Calculated properties

one O2 molecule on free-standing monolayer 1H-MoS2 with a vacancy of one Mo and three of its S neighbours (cut from the upper face), weakly bound on the upper side, at its physisorption minimum by r2SCAN+rVV10 (remark: the defect has reconstructed, with an atom moved to another site; the molecule can also react with the sheet) -> height of its centre of mass above the sheet's mid-plane 3.23 Å, in-plane c.m. offset from the middle of the defect 1.41 Å, molecular tilt angle relative to the sheet normal 66 °, q_Bader(molecule) -0.04 e, shortest contact distance d_min from O in the molecule to Mo in the sheet 3.63 Å, shortest contact distance d_min from O in the molecule to S in the sheet 3.42 Å